* CsTa2Se4 (P-6m2): r2SCAN formation energy -1.14 eV atom⁻¹
* Hf12N13 (I4/m): r2SCAN formation energy -1.90 eV atom⁻¹
* Mg11PdW12O48 (P2): r2SCANh formation energy -2.55 eV atom⁻¹
* La2Pt2O7 (Fd-3m): PBEsol formation energy -1.99 eV atom⁻¹
* Sr2Ca3V3O13 (P63/m): r2SCAN+U formation energy -2.97 eV atom⁻¹
* BiVO4 (P213): r2SCAN formation energy -2.11 eV atom⁻¹
* ordered RuGe0.125Si0.875 (Pm-3m): PBEsol formation energy -0.66 eV atom⁻¹
* Ag6Be3SnMoSiTe12 (Cm): r2SCAN+rVV10 formation energy -0.09 eV atom⁻¹
* BiAsS3 (P21/c): r2SCAN+D4 formation energy -0.27 eV atom⁻¹
* LaNiZn (P-62m): PBEsol formation energy -0.36 eV atom⁻¹
* Ba4HfO6 (R-3c): PBEsol formation energy -2.94 eV atom⁻¹
* BaLaY2Pt4 (Pmmn): r2SCAN formation energy -1.18 eV atom⁻¹
* LiCu15InB15S32 (P1): B3LYP formation energy -0.45 eV atom⁻¹
* Y4Si2PO8Cl (P21/m): r2SCAN formation energy -3.23 eV atom⁻¹
* Ca4SnAs4 (P-421c): r2SCAN+rVV10 formation energy -1.09 eV atom⁻¹
* Y10O9(O2)6 (P-1): r2SCAN+rVV10 formation energy -3.17 eV atom⁻¹